Calculated properties

r2SCAN run on Nb2Pd9Sb (space group #123), neutral palladium vacancy (site 2 of 4), 24-atom cell, from the pure elements finished: E_f = 2.27 eV
PET-OMat-S (machine-learned potential) run on ZrCu7Al5 (space group #8), neutral aluminum vacancy (next to 4 Al, 6 Cu and 2 Zr), 26-atom cell, from the pure elements finished: E_f = 1.92 eV